Ba₃Ti₃O₆(BO₃)₂ (space group P6̄2m, #189), neutral B vacancy defect, B-rich regime by r²SCAN → formation energy 8.39 eV
Ba₂CuF₆ (space group Cmce, #64), (311)-oriented surface, outermost layer F, subsurface 2 F, from the bulk band edges by r²SCAN → electron affinity 4.34 eV
dithallium carbonate (Tl₂CO₃) (space group C2/m, #12), (100)-oriented surface, outermost layer Tl, subsurface Tl and CO₃ by r2SCAN+rVV10 → outer atoms move out from slab middle (Tl) -0.05 Å
monoclinic Dy2O3 (space group C2/m), F on O's site, site 4i at 0.03 0 0.66, in the growth that favours it most by r2SCAN with HSE06 band edges (remark: further charges may be stable) → formation energy with Fermi level in mid gap -1.23 eV
Cu2HgSiTeS3 (space group Cm), N on S's site, site 2a at 0.89 0 0.73 by r2SCAN with HSE06 band edges (remark: further charges may be stable) → transition level above valence band (0/-1) 0.58 eV, transition level below conduction band (0/-1) 0.63 eV
ordered AgGa₀.₅Al₀.₅Se₂ (space group I4̄, #82), Si-on-Al substitution by r2SCAN+rVV10 with HSE06 band edges → transition level above valence band (+1/0) 1.86 eV, transition level below conduction band (+1/0) 0.02 eV, transition level above valence band (0/-1) 1.87 eV, transition level below conduction band (0/-1) 0.01 eV
ordered In₀.₅Al₀.₅N (space group Pna2₁, #33), Mg-on-Al substitution by r2SCAN with HSE06 band edges (remark: further charges may be stable) → zero phonon line (electron capture at charge 0) 2.06 eV
ordered Mg₀.₂₅Cd₀.₇₅Te (space group I4̄2m, #121), (110)-oriented surface, outermost layer Cd₂Te₂, subsurface MgCdTe₂ and, on the other side, outermost layer MgCdTe₂, subsurface Cd₂Te₂ by r2SCAN+rVV10 → mean surface energy 0.40 J/m², mean tensile surface stress averaged over directions 0.2 N/m